[r2SCAN meta-GGA] Nb-doped SnO2 (P42/mnm, 4.17% of Sn sites substituted, 1.1×10²¹ cm⁻³), periodic array of neutral dopants, at the undoped r2SCAN lattice, site symmetry mmm (remark: not checked against measurements): mean nearest-neighbor distance of Nb = 2.039 Å, shortest nearest-neighbor distance of Nb = 2.022 Å, longest nearest-neighbor distance of Nb = 2.047 Å, displacement of Nb from the lattice site = 0.00 Å, magnetic moment per dopant = 0.83 μB, mean nearest-neighbor distance of the replaced atom in the undoped host = 2.064 Å